Calculated properties

Task: estimate the TASK result for carbon substituting for oxygen near the interface of amorphous SiO2 on amorphous InGaZnO4, model 2 (6.6 Å into the amorphous InGaZnO4 from interface 1) (remark: one site in one model; a metastable level in HSE06; the same calculation in HSE06 missed its lab check).
Answer: thermodynamic charge-state transition energy (-1/-2) measured from the valence band top of amorphous InGaZnO4 1.43 eV

Q: What does HSE06 give for missing O atom with N added, near the boundary of amorphous Al2O3 on amorphous InGaZnO4 (1.6 Å into the amorphous InGaZnO4 from interface 2) (remark: one site in one model; a metastable level; includes a wider rearrangement of the stack; this method missed its lab check)?
A: The thermodynamic charge-state transition energy (+2/+1) measured from the valence band top of amorphous InGaZnO4 is 1.55 eV.